First-principles data

A surface C atom (bonded to 3 H, and to C of the adsorbate; 1.4 Å above the adsorbate-free surface's top heavy atom) beside reacted acetone (turned into C4H9O (with CH3 from the slab, on Si)) on amorphous SiO2 surface with Si-CH3 species at an areal density of 4.1 nm⁻² (adsorbed at a surface density of 0.69 × 10¹⁴ per cm²) was studied in PBEsol ΔSCF on r²SCAN+rVV10 geometries (remark: its lab check passed, but had no case like this; one small patch, and a learned potential made the glass; other products may be lower), where its core-level C 1s binding energy (from the vacuum level of the adsorbate-free surface, calibrated to one measured line) equals 289.98 eV.